tetragonal Mg1 N1 Ni1 in P4/mmm, #123 was studied in r²SCAN, where its mean Fermi velocity equals 3.382 10⁵ m/s, its shear modulus (Hill average) equals 77.61 GPa, its Young's modulus (Hill average) equals 197.2 GPa, its elastic constant C11 equals 202.8 GPa, its elastic constant C12 equals 61.30 GPa and its elastic constant C13 equals 77.82 GPa.
orthorhombic Cd1 Gd3 Mg2 in Cmmm, #65 was studied in PET-OMat-S (machine-learned potential), where its shear modulus (Hill average) equals 20.63 GPa, its Young's modulus (Hill average) equals 52.80 GPa, its Poisson's ratio (Hill average) equals 0.280, its longitudinal speed of sound in a polycrystal equals 3.270 km/s, its transverse speed of sound in a polycrystal equals 1.808 km/s and its elastic Debye temperature equals 198.1 K.
Within optPBE-vdW, chromium gallium carbide MAX phase (-2% biaxial strain in the (0001) plane) is found to have a volume of 11.0 Å³ per atom.
monoclinic In1 Se1 Tl1 in C2/m, #12 (+0.5% biaxial strain in the (001) plane) was studied in TM, where its density of states within about 0.2 eV of the Fermi level equals 0.201 states/eV per atom.
Li2SrCrO4 in I-42m was studied in AM05+U, where its volume equals 11.9 Å³ per atom.
Within r²SCAN, BeZn3Se4 in P-43m (-1.5% uniaxial strain along [001]) is found to have a hole mass (harmonic mean over directions) of 0.409 m_e, an energy relative to the unstrained cell of 0.903 meV/atom and a uniaxial stress, positive in tension of -0.892 GPa.
HfZrSn2S8 in C2/m was studied in GGA-PBEsol, where its calculated band gap equals 0.34 eV.
trigonal Mg2 Sr1 Te3 in P-3m1, #164 was studied in GGA-PBEsol, where its mean electron mass equals 0.27 electron masses.